H_O in low-density a-InGaZnO4 (5.53 g/cm³) (H bound to a pair of In atoms at distances of 1.94 and 1.97 Å, q = +1, no O closer to H than the one at 2.66 Å) was studied in DFT (r2SCAN) (remark: a learned potential made the glass; this method's wavenumbers just missed their lab check), where its maximum harmonic vibrational wavenumber of H equals 1129 cm^-1 and its Bader charge of H equals -0.47 e.
Within ωB97M-V//ωB97X-D3(BJ), the gas-phase dissociative ionization e⁻ + BH(NEt2) → BH⁺ + NEt2 + 2 e⁻ (remark: not checked against measurements) is found to have a minimum energy thermochemically required for the reaction at 0 K of 14.26 eV.